First-principles data

Compound	Symmetry	System	Functional	Remark	net magnetization [μB/atom]
CrFe5Pd2	I4/mmm	-	DFT (r2SCAN)	doubtful	1.23
CsVSSe2(100) surface	P-1	10.9 Å thick film	HSE12	-	0.20
UPt	R-3m	(11-20) surface, 4.3 Å film	hybrid DFT (HSE06)	-	1.30
KMnVF6	P312	-	r2SCAN+rVV10	-	0.78
RuCo2Ni2	C2/m	(100) surface, 7.2 Å film	AM05	-	0.89
CoCu4	-	(0001) film, about 10 Å thick ({111} on the underlying cubic axes), with Ru for the outermost Cu	DFT (r2SCAN)	-	0.65
Mn6BSiGe	P-6	-	DFT (r2SCAN)	-	2.03
BaMn3As3(10-10) surface	P63/m	15.0 Å thick film	DFT-PBEsol	doubtful: the cells may be in different spin or electronic states, so their differences needn't come from the stated change	0.01
Cr2Fe5(001) surface	I4/mmm	9.6 Å thick film	DFT-PBEsol	-	1.98
Mn2PtNi6	C2/m	-	DFT (r2SCAN)	-	1.32
Co2NiCu(11-20) surface	P3m1	3.7 Å thick film	DFT (r2SCAN)	-	1.20
HfZrVSe6	R3	-	r2SCAN+rVV10	doubtful: the cells may be in different spin or electronic states, so their differences needn't come from the stated change	0.12
ReCr2O6	P42/mnm	-	r2SCAN+rVV10	-	0.78
Co5Pt6Cu	-	thin (010)-oriented layer, approximately 11 Å in thickness, {110}-oriented with respect to the parent tetragonal axes	DFT-PBEsol	-	0.99
Ti3VTe8	R-3m	2D slab, thickness 1 layer	rVV10	-	0.10
Heusler GdCu2In	-	-	DFT-PBEsol	-	1.76